Computed values

compound & space group & theory & remark & relative energy vs. the P63/mmc polymorph [meV per atom] \\
\hline
TaCu & Pm-3m & DFT-PBEsol & doubtful: it includes the strain energy of another functional's geometry & -408.7 \\